{"formula": "ScAuSe2", "sg": "No. 164", "xc": "MACE-MPA-0+D3(BJ) (machine-learned potential)", "volume [Å³/atom]": 21}
{"formula": "NiZnSi", "sg": "No. 74", "xc": "GGA-PBEsol", "remark": "without LO-TO splitting", "highest zone-center phonon frequency [cm-1]": 375}